Simulation summary

Within r2SCAN on HSE06 geometries, substitutional Ti on the Ga site (TiGa) in wurtzite GaN (charge 0, spin 1/2, about Cs symmetry, nucleus: Ga with 4 N at 1.94 to 1.95 Å, 3.2 Å from the atom with the most spin, mean of 2 alike) is found to have a local spin population from Voronoi analysis of 0.006 electrons.